Simulation summary

We ran GGA-PBE on the Cu3Au-type ZnPt3 (111) surface (4.5 Å film) and found that its density of states within about 0.2 eV of the Fermi level is 1.046 states/eV per atom.

We ran GGA-PBE on the (11-20) surface of ScCrC2 (P63/mmc) (6.5 Å film) (remark: doubtful) and found that its density of states within about 0.2 eV of the Fermi level is 0.701 states/eV per atom.

When TaNbC2 (R-3m) is calculated with GGA-PBE, the density of states within about 0.2 eV of the Fermi level is 0.327 states/eV per atom and the mean Fermi velocity is 7.663 10⁵ m/s.

When the VTiSi4 (110) surface (F222) (6.1 Å film) is calculated with GGA-PBEsol, the density of states within about 0.2 eV of the Fermi level is 0.876 states/eV per atom.

When the CrNb4N5 (110) surface (I4/mmm) (8.6 Å film) is calculated with vdW-DF-cx (remark: not the ground state), the density of states within about 0.2 eV of the Fermi level is 0.459 states/eV per atom, the spin polarisation near the Fermi level is 4.55 % and the largest spin moment on one atom is 2.538 μB.

When FePTe3 (C2/m) is calculated with rev-vdW-DF2 (remark: doubtful: the average over energy may be far from the value at the Fermi level itself, and can even change the other way), the density of states within about 0.2 eV of the Fermi level is 0.505 states/eV per atom.

When VSe2 (P-3m1) is calculated with GGA-PBEsol, the density of states within about 0.2 eV of the Fermi level is 0.712 states/eV per atom, the mean Fermi velocity is 3.242 10⁵ m/s, the spin polarisation near the Fermi level is 0.97 % and the largest spin moment on one atom is 0.368 μB.

When the (110) surface of ScVSi4 (F222) (4.1 Å film) is calculated with GGA-PBE, the density of states within about 0.2 eV of the Fermi level is 0.546 states/eV per atom.

We ran revPBE on WP2 (Cmc21) and found that its density of states within about 0.2 eV of the Fermi level is 0.177 states/eV per atom.

We ran GGA-PBE on WTi (Cmmm) and found that its density of states within about 0.2 eV of the Fermi level is 1.337 states/eV per atom and its mean Fermi velocity is 4.173 10⁵ m/s.

When the FeCrAs2 (010) surface (Pmc21) (6.0 Å film) is calculated with GGA-PBEsol, the density of states within about 0.2 eV of the Fermi level is 0.822 states/eV per atom, the spin polarisation near the Fermi level is -13.49 % and the largest spin moment on one atom is 2.007 μB.

When the ZrGeSi (010) surface (Fdd2) (4.6 Å film) is calculated with GGA-PBE, the density of states within about 0.2 eV of the Fermi level is 0.730 states/eV per atom.